DFT results

CH3N(CH3)CH2CHNCH3 adsorbed on the Al-terminated Ni2Al3(10-11) surface by RPBE//rev-vdW-DF2 (remark: the same calculation in rev-vdW-DF2 missed its lab check on binding energies) => harmonic free energy of adsorption at 10 Pa (200 °C) -0.01 eV, harmonic free energy of adsorption at 10 Pa (300 °C) 0.31 eV, harmonic free energy of adsorption at 10 Pa (400 °C) 0.63 eV
NO adsorbed on Rh(100) by rev-vdW-DF2 (remark: this method missed its lab check on binding energies) => harmonic free energy of adsorption at 10 Pa (200 °C) -1.53 eV, harmonic free energy of adsorption at 10 Pa (300 °C) -1.29 eV, harmonic free energy of adsorption at 10 Pa (400 °C) -1.04 eV